monoclinic BaEu2Cu6Al3 (C2/m) was studied in PBEsol, where its shortest Cu–neighbor distance in the first coordination shell equals 2.463 Å and its maximum first-shell bond length around copper equals 2.627 Å.
Within r2SCAN, monoclinic Ag2CuIn4 (C2/m) is found to have a shortest Cu–neighbor distance in the first coordination shell of 2.647 Å and a maximum first-shell bond length around copper of 2.718 Å.
Within r2SCAN, monoclinic PdAuCu3 (C2/c) is found to have a shortest Cu–neighbor distance in the first coordination shell of 2.556 Å and a maximum first-shell bond length around copper of 2.820 Å.
monoclinic Ni2CuSe6 (C2/m) was studied in PBEsol, where its shortest Cu–neighbor distance in the first coordination shell equals 2.441 Å and its maximum first-shell bond length around copper equals 2.520 Å.